Computed values

1. K2ReH9 (space group P-62m): DFT (r2SCAN) Raman scattering efficiency of the strongest peak in the 1800–2800 cm⁻¹ range 266.7 10⁻⁹ per cm and steradian
2. BaPtH6 (space group R-3m): DFT (r2SCAN) Raman scattering efficiency of the strongest peak in the 1800–2800 cm⁻¹ range 1795.0 10⁻⁹ per cm and steradian
3. thallium(I) borohydride (space group P6_3mc, no. 186): DFT (r2SCAN) Raman scattering efficiency of the strongest peak in the 1800–2800 cm⁻¹ range 555.5 10⁻⁹ per cm and steradian